Simulation summary

Q: What does r2SCAN + a Boltzmann size-effect model give for C54 titanium disilicide ((110) top surface, current along [1-10], single crystal with fully diffuse surfaces, with a the shortest axis and c the longest) (remark: not checked against measurements; its bulk resistivity comes from a calculation that missed its lab check)?
A: The square-wire resistivity at 295 K (5 nm wide) is 30.9 μΩ cm, the square-wire resistivity at 295 K (10 nm wide) is 20.8 μΩ cm and the square-wire resistivity at 295 K (20 nm wide) is 15.7 μΩ cm.